Calculated properties

compound; space group; case; functional; remark; electron affinity χ [eV]
trigonal Ga₃N₂P; P3m1; (11-20) face, 5.1 Å slab; HSE12; -; 3.88
hexagonal Cs₂AgAuTe₂; P-6m2; (11-20) face, 9.5 Å slab; revTPSS; -; 2.07
tetragonal Ag₂HgI₄; I-42m; (101) face, 5.7 Å slab; PBEsol; -; 3.88
14H-PbI₂; -; 2D sheet, 1 monolayer; HSE06; -; 3.60
tetragonal Rb₂Hg₂SnI₄; I4/mmm; (101) face, 6.3 Å slab; rMS-RPBEl; -; 3.35
rhombohedral CaLaAsSe; R3m; (11-20) face, 10.7 Å slab; BEEF-vdW; -; 3.30
SrMg₂I₆; -; Br replacing I (next to 2 Mg and 1 Sr) in a sheet, substituted fraction x = 1/18; PBEsol; -; 2.95
orthorhombic OsTe₂; Pnnm; (010) face, 6.4 Å slab; r2SCAN; -; 4.77
InAsF6; R-3; (11-20) surface, 3.8 Å film; HISS+SOC; -; 2.87
orthorhombic MgHg₂Te₃; Imm2; (010) face, 20.6 Å slab; HSE06; -; 4.38
tetragonal In₂GeS; I-42d; (110) face, 6.3 Å slab; HSE06; -; 3.97
orthorhombic BeCdSe₂; Pna2₁; (010) face, 11.9 Å slab; HSE06; -; 3.31
KAgInCl6; C2; (100) surface, 13.8 Å film; r²SCAN+SOC; -; 6.72
monoclinic ordered PtSe₁.₈Te₀.₂; Cm; 2D sheet, 2 monolayers; HSE06+D3(BJ); doubtful; 4.59
rhombohedral CsO₃Br; R3m; (11-20) face, 12.9 Å slab; PBEsol; -; 2.46
orthorhombic Cd₅S₃SeTe; Imm2; (010) face, 6.4 Å slab; LDA; -; 4.39
trigonal Sc₂Se₃; P-3m1; 2D sheet, 1 monolayer; rev-vdW-DF2; -; 5.06
P; -; sheet; r2SCAN; -; 4.12
SiO₂; -; (10-11)-oriented slab, thickness of about 14 Å, with substitution of the outermost O by Se; HISS; -; 4.17
monoclinic RbCuTe₃; C2/c; (001) face, 7.7 Å slab; HSE06; -; 4.44
orthorhombic BeHgS₂; Pmn2₁; (100) face, 7.4 Å slab; LDA; -; 4.40
Cd4ZnS5; R3m; (11-20) surface, 8.1 Å film; HSE06; -; 3.87
tetragonal RaAgSF; P4/nmm; (100) face, 6.4 Å slab; TASK; -; 0.89
tetragonal Cu₄ZrS₄; I-42m; (001) face, 10.7 Å slab; r2SCAN; -; 4.63
trigonal BeCdSSe; P3m1; (11-20) face, 9.5 Å slab; mTASK; -; 2.29
La2NiTiO6; P21/c; (010) surface, 11.1 Å film; r2SCAN; -; 3.37
rhombohedral InGa₂B₂Sb₅; R3m; (11-20) face, 8.2 Å slab; PBEsol; -; 4.35
orthorhombic ordered AlP₀.₅As₀.₅; Pca2₁; (100) face, 10.2 Å slab; PBEsol; -; 4.30
AuAsO4; I-4; (100) surface, 9.0 Å film; PBEsol; -; 6.15
cubic ZnPo; F-43m; (110) face, 20.0 Å slab; mBEEF; -; 4.53
rhombohedral MgMn₂F₆; R-3; (10-11) face, 9.2 Å slab; SCAN+rVV10; -; 3.09
rhombohedral YScO₃; R-3; (10-11) face, 18.2 Å slab; r²SCAN+D3(BJ)-ATM; -; 1.15